δ-tungsten mononitride (#187), [0001]–[1-100] shear strain: +4.5%; r²SCAN; density of states within about 0.2 eV of the Fermi level: 0.510 states/eV per atom; mean Fermi velocity: 6.941 10⁵ m/s; energy relative to the unstrained cell: 7.403 meV/atom; shear stress: 5.176 GPa
MnCu2Pt2Pd4 (#44); r²SCAN; density of states within about 0.2 eV of the Fermi level: 0.599 states/eV per atom; spin polarisation near the Fermi level: 3.61 %; largest spin moment on one atom: 3.899 μB
SmLa2O4Cl (P4/mmm); HSE; density of states within about 0.2 eV of the Fermi level: 0.343 states/eV per atom; spin polarisation near the Fermi level: 100 %; largest spin moment on one atom: 4.987 μB
La2Cr2CSi2 (#139), P = 2 GPa; DFT-LDA; density of states within about 0.2 eV of the Fermi level: 0.906 states/eV per atom
Li7Au2 (#162); HSE; density of states within about 0.2 eV of the Fermi level: 0.282 states/eV per atom
TiWPt2Al4 (#25), -2% isotropic strain within the (001) plane; optB88-vdW; density of states within about 0.2 eV of the Fermi level: 0.508 states/eV per atom
Sr2CuMn3P4 (#115); r²SCAN; density of states within about 0.2 eV of the Fermi level: 0.533 states/eV per atom; spin polarisation near the Fermi level: -67.05 %; largest spin moment on one atom: 4.169 μB
ZrCu2Si (P63/mmc); OFR2; density of states within about 0.2 eV of the Fermi level: 0.155 states/eV per atom
WSi (P213), +4.5% uniaxial strain along [111], other dimensions held; TPSS; density of states within about 0.2 eV of the Fermi level: 0.620 states/eV per atom
Ni5Cu2Au2 (Immm), -2% biaxial strain in the (001) plane; GGA-PBEsol; density of states within about 0.2 eV of the Fermi level: 1.326 states/eV per atom; spin polarisation near the Fermi level: -58.01 %; largest spin moment on one atom: 0.385 μB; mean in-plane stress, positive in tension: -6.204 GPa
MnGa2Al6 (#189), under uniaxial strain of -2% in the [0001] direction; DFT-LDA; density of states within about 0.2 eV of the Fermi level: 0.303 states/eV per atom
Ti2V3Rh (R-3m), on the lattice of Hf2V3Rh; GGA-PBEsol; density of states within about 0.2 eV of the Fermi level: 0.710 states/eV per atom; shear modulus (Hill average): 58.41 GPa; Young's modulus (Hill average): 152.4 GPa; elastic constant C11: 194.2 GPa; elastic constant C12: 83.65 GPa; elastic constant C13: 100.5 GPa
Hg2TeS (P4/mmm); WC; density of states within about 0.2 eV of the Fermi level: 0.494 states/eV per atom; mean Fermi velocity: 6.587 10⁵ m/s
WCu5 (#189); optB88-vdW; density of states within about 0.2 eV of the Fermi level: 0.417 states/eV per atom
Ti3Zr3VBi2 (#189), with the lattice vectors of Hf3Zr3VBi2; GGA-PBEsol; density of states within about 0.2 eV of the Fermi level: 1.020 states/eV per atom
V3Re4Si (Pmmm); SOGGA; density of states within about 0.2 eV of the Fermi level: 0.531 states/eV per atom